Simulation summary

In the lab, unstrained CaSnO3 (perovskite, Pnma) shows a static permittivity of 14 (ceramic, 293 K, at 1 MHz).
Task: estimate the r²SCAN result for ilmenite-type calcium stannate (biaxial ε∥ = +1%, (0001) plane).
Answer: total (electronic + ionic) dielectric constant 10.4

Q: What does PBE0 give for ZnHgTe2 (P3m1)?
A: The average volume per atom is 32.1 A^3/atom.

Task: estimate the HSE06 result for orthorhombic CdSiPSb (I2_12_12_1).
Answer: theoretical smallest valence-to-conduction band gap at the same k-point 1.096 eV

Q: What does PBEsol on HSE06 bands + spin-orbit coupling give for CsRbMg2As2 (P4mm)?
A: The directionally averaged electron mobility at 300 K is 343.3 cm2/V·s, the μe,ab (300 K) is 372.6 cm2/V·s, the c-axis electron mobility μn (300 K) is 284.5 cm2/V·s, the μp at 300 K (isotropic average) is 28.62 cm2/V·s, the 300 K ab-plane hole mobility μh is 39.08 cm2/V·s and the out-of-plane (c-axis) hole mobility at 300 K is 7.701 cm2/V·s.